{"formula": "one Cl atom replacing one O atom in a-InGaZnO4 cooled at a rate of 270 K ps⁻¹", "case": "site-averaged", "xc": "HISS", "remark": "a learned potential made the glass; not checked against measurements; some of its traps are shallow in r2SCAN, and may ionise in a larger cell", "trap depth Ec − Et (+/−) [eV]": -0.21}